Computed values

PBEsol+DMFT gives TiTaIr2 (P4/mmm) a long-time d-shell moment in the paramagnet (maximum over sites) of 0.089 μ_B, a highest instantaneous on-site magnetic moment of the d electrons of 1.561 μ_B and a quasiparticle mass enhancement of 1.057.

DFT-LDA gives neutral interstitial sulfur in HgSnS (P1̄, triclinic) (36-site supercell, all Δμ = 0 relative to the elemental phases) (remark: doubtful: it includes the strain energy of another functional's geometry) a formation energy E_f of -0.81 eV.

GW (G0W0 from r2SCAN) predicts that Mg₃SeTe₂ (Cm, monoclinic) has a calculated band gap E_g of 3.75 eV.

DFT (PBEsol) gives lead replacing strontium (10-fold site) in monostrontium ruthenate (C222₁, orthorhombic) (on 1 of 8 sublattice sites) a substitution energy of 4.32 eV.

rVV10 gives a nanosheet of TlHCl₂ (P2₁/m, monoclinic) (1-layer-thick film) an energy of cleavage of 0.20 J/m^2.

HSE06 hybrid DFT predicts that SrAg₃Ga₂ (C2/m, monoclinic) has a calculated band gap E_g of 0.00 eV.

r2SCAN meta-GGA predicts that vanadium replacing niobium (site 3 of 3) in Ta₇Nb₅ (Cmmm, orthorhombic) (on 1 of 10 sublattice sites) has an average DOS within approximately ±0.4 eV of the Fermi level of 1.335 states/eV per atom.

HSE06 hybrid DFT gives a (100) film of Ca4GeS5 (about 9 Å thick (on the ordered crystal's own axes)) a conduction band minimum below the vacuum level of 1.59 eV.

r2SCAN meta-GGA gives Ti₃IrRh₂ (P4/mmm, tetragonal) an average DOS within approximately ±0.4 eV of the Fermi level of 0.974 states/eV per atom.

MS1 gives the (100) surface plane of InGaTe₃ (C2, monoclinic) (19.1 Å thin film) (remark: doubtful: the cell's symmetry or starting geometry may have kept it from a lower structure) an ionization energy of 5.30 eV.

rSCAN predicts that the (101̄0) surface plane of Ca₂CdO₃ (P3̄m1, trigonal) (11.7 Å thin film) (remark: doubtful: it includes the strain energy of another functional's geometry) has a surface energy γ of 1.99 J/m^2.

vdW-DF3-opt1 gives the (112̄0) surface plane of CsZnAs (P6̄m2, hexagonal) (10.6 Å thin film) a calculated min. direct gap of 0.928 eV.